crystal	symmetry	system	measured	functional	remark	result
AlSbO<sub>4</sub> (aluminum antimonate)	I4<sub>1</sub>md	-	-	r2SCAN meta-GGA	-	V/N 10.2 A^3/atom
Mg-Rh-Zn compound Mg<sub>2</sub>RhZn<sub>3</sub>	R-3m	(21-31) slab	-	r2SCAN meta-GGA	-	surface energy γ 1.32 J m-2
Na<sub>7</sub>Al<sub>2</sub>Sb<sub>5</sub> (sodium aluminum antimonide)	P2<sub>1</sub>/m	(1 0 0) slab	-	r2SCAN meta-GGA	on (100), C next to Na, H to Na and Sb	activation barrier E<sub>a</sub> for CH<sub>4</sub>(ads) dissociation calculated with the r2SCAN functional 1.61 eV; CH<sub>4</sub> dissociation barrier starting from the gas-phase molecule at the r2SCAN level 1.507 eV; r2SCAN TS energy for CH<sub>4</sub> dissociation relative to the gas-phase molecule and clean surface 1.51 eV
Al<sub>2</sub>Ca<sub>4</sub>Si<sub>2</sub>O<sub>11</sub>	C2	-	-	r2SCAN+rVV10	-	V/N 10.7 A^3/atom
La-Pd-Pt compound LaPd<sub>2</sub>Pt<sub>3</sub>	P6/mmm	interstitial Cu atom	-	r2SCAN meta-GGA	-	net spin moment change of the simulation cell after inserting one copper atom 0.00 μB
MgRuO4	Cmcm	-	-	r2SCAN meta-GGA	-	bulk modulus B 59 GPa
Sc<sub>2</sub>O<sub>2</sub>Te	I4/mmm	face: (0 0 1)	-	a learned potential, on slabs that it relaxed and DFT didn't	-	Wulff-averaged surface energy from slabs optimized by a machine learning interatomic potential without DFT relaxation 0.90 J m-2; percentage area of the dominant form in the equilibrium habit, from slabs optimised with a machine-learned interatomic potential and not DFT 28 %; flatness of the Wulff construction from slabs optimized with a machine-learned interatomic potential and not with DFT 1.29; equilibrium crystal shape (ECS) elongation from MLFF-relaxed slabs without DFT relaxation 1; sphericity of the equilibrium crystal shape from slabs relaxed with a machine-learning potential rather than DFT 0.94; Wulff area fraction of {001} from slabs relaxed with a machine-learned potential and not with DFT 15 %
TiMoGe	Pnma	-	-	r2SCAN meta-GGA	-	bulk modulus B 185 GPa
Y<sub>7</sub>In<sub>8</sub>VTe<sub>16</sub> (yttrium indium vanadium telluride)	R-3m	-	-	HSEsol	-	net magnetization 0.08 μB/atom
Ge<sub>7</sub>IrTe<sub>16</sub>	I-4	-	-	r2SCAN+rVV10	-	V/N 32.2 A^3/atom
β-magnesium silicide	-	-	smallest direct gap = 2.1 eV (fluorite, Γ15 to Γ1 transition, from optical spectra)	HSE06 hybrid DFT	-	computed direct band gap 2.57 eV
(0 4 1) ZrGeTe<sub>4</sub> surface	Cmc2<sub>1</sub>	-	-	r2SCAN+D4	-	surface energy γ 0.23 J m-2
CoLu<sub>8</sub>Ge<sub>3</sub>O<sub>20</sub>	P1	-	-	HSE06 hybrid DFT	-	computed band gap 3.08 eV
Zr<sub>5</sub>Al<sub>3</sub>N (zirconium aluminum nitride)	P6<sub>3</sub>/mcm	(0001) slab, slab: large	-	r2SCAN meta-GGA	-	meta-GGA (r2SCAN) adsorption energy for *F -3.238 eV
BaCr2O4	Pmmn	(010) surface	-	RPBE	-	E<sub>ads</sub>(H) from RPBE 0.15 eV
Mg<sub>4</sub>Pt<sub>2</sub>AlSi (magnesium platinum aluminum silicide)	P-6m2	(0001) slab	-	r2SCAN meta-GGA	-	surface energy γ 0.90 J m-2
Y-Pd-Au compound YPd<sub>4</sub>Au<sub>7</sub>	P-1	-	-	r2SCAN meta-GGA	-	bulk modulus B 147 GPa
ThTaB<sub>4</sub> (thorium tantalum boride)	Cmmm	(2 2 1) slab	-	r2SCAN+rVV10	-	work function φ 3.65 eV
Gd(SO4)F	P21/c	-	-	r2SCAN meta-GGA	-	V/N 12.3 A^3/atom
Th<sub>2</sub>C (thorium carbide)	R-3m	(10-17) slab	-	r2SCAN+rVV10	-	work function φ 2.92 eV
W<sub>16</sub>Sc<sub>16</sub>PN<sub>47</sub>	P1	-	-	r2SCANh	-	net magnetization 0.00 μB/atom
HfPtSi (hafnium platinum silicide)	F-43m	-	-	r2SCAN meta-GGA	-	net magnetization 0.00 μB/atom
K<sub>7</sub>Al<sub>2</sub>Sb<sub>5</sub> (potassium aluminum antimonide)	P2<sub>1</sub>/m	(1 0 0) slab	-	r2SCAN meta-GGA	on (100), next to K and Sb	H<sub>2</sub> dissociation barrier starting from the gas-phase molecule at the r2SCAN level 0.41 eV; activation barrier E<sub>a</sub> for H<sub>2</sub>(ads) dissociation calculated with the r2SCAN functional 0.47 eV; r2SCAN TS energy for H<sub>2</sub> dissociation relative to the gas-phase molecule and clean surface 0.41 eV; final-state energy for H<sub>2</sub> dissociation onto adjacent sites (r2SCAN) 0.32 eV
LaAl<sub>2</sub>Si<sub>2</sub> (lanthanum aluminum silicide)	P-3m1	(10-11) slab	-	r2SCAN meta-GGA	-	work function φ 3.37 eV
Zr-Cu-Bi compound Zr<sub>5</sub>CuBi<sub>3</sub>	P6<sub>3</sub>/mcm	(11-20) slab	-	DFT (PBEsol)	-	surface energy γ 1.38 J m-2
clinopyroxene ZnCaGe<sub>2</sub>O<sub>6</sub>	C2/c	-	-	a search for surface states (r2SCAN)	may differ on a face or cut of like energy	computed surface E<sub>g</sub> with a semi-local functional 3.11 eV
CuHgInTe<sub>3</sub> (copper mercury indium telluride)	C222<sub>1</sub>	-	-	HSE06 hybrid DFT	-	computed direct band gap 0.60 eV
Pb2Zr3O8	C2/m	-	-	r2SCAN meta-GGA	-	crystallographic density D<sub>x</sub> 6.49 g/cm³; energy above the convex hull of competing phases 91 meV per atom; cohesion energy 6.38 eV/atom
AgScSe<sub>2</sub> (silver scandium selenide)	P3m1	(01-13) slab	-	r2SCAN+rVV10	perhaps lowered by a distortion	surface energy γ 0.56 J m-2
ScHf<sub>44</sub>B<sub>90</sub> (scandium hafnium boride)	Cmmm	-	-	r2SCAN meta-GGA	-	net magnetization 0.00 μB/atom
CdAs2	I4122	-	band gap = 1.0 eV (tetragonal)	r2SCAN meta-GGA	-	computed band gap 0.63 eV
RbCuHfS3	Cmcm	-	-	r2SCAN meta-GGA	-	crystallographic density D<sub>x</sub> 5.23 g/cm³; energy above the convex hull of competing phases -97 meV per atom; cohesion energy 4.79 eV/atom